First-principles data

We ran r²SCAN+rVV10 on Bi<sub>3</sub>SbTe<sub>2</sub> (space group P3m1, trigonal) and found that its computed bandgap energy is 0.00 eV.
When 2-MnP4 (space group P-1) is calculated with HSE06, the computed bandgap energy is 1.54 eV. Experimentally, MnP4 (monoclinic 8-layer (8L), C2/c) has a band gap of 0.28 eV (single crystal, thermal gap, twice the resistivity activation energy, resistivity vs temperature).
When Gd<sub>7</sub>MnSc<sub>8</sub>O<sub>16</sub> (space group R-3m, rhombohedral) is calculated with HSE06, the computed bandgap energy is 0.00 eV.
When Ba<sub>4</sub>Hf<sub>3</sub>TiO<sub>12</sub> (space group Im-3m, cubic) is calculated with HSE06, the computed bandgap energy is 4.35 eV.